When MoZr2 in C2/m, No. 12 is calculated with r²SCAN, the calculated E_gap is 0.00 eV.

When Zr2ICl5 in Amm2, No. 38 is calculated with HSE, the calculated E_gap is 0.96 eV.